Compound	Space group	System	Functional	Remark	⁹¹Zr isotropic hyperfine coupling constant [MHz]
monoclinic ZrO2	P21/c	Al on Zr's site next to C on O's site, charge +2, spin 1/2, on the O site with 3 Zr at a mean 2.09 Å, about C1 symmetry, nucleus: Zr with 7 O at 2.03 to 2.36 Å, 3.41 Å from the atom with the most spin	DD-PBE0 on HSE06 geometries	the isotropic part is numerically unsure by about 3 MHz; the isotropic part lacks core polarization	-6.54